Calculated properties

AK13 gives C8H9NSe (P-1) (at 1 GPa) a calculated band gap Eg of 2.4 eV.

HSE06 predicts that CdAl2SnO6 (P-3m1, No. 164) (+2% (0001) biaxial strain, out-of-plane dimension fixed) has a calculated band gap Eg of 0.3 eV.

r²SCAN predicts that SrPtPb (P2_13, No. 198) (+1.5% equibiaxial strain in (001)) has a calculated band gap Eg of 0.0 eV.

HSE06 gives Pb2NaCuS2F2 (P-4m2, No. 115) a calculated band gap Eg of 2.2 eV.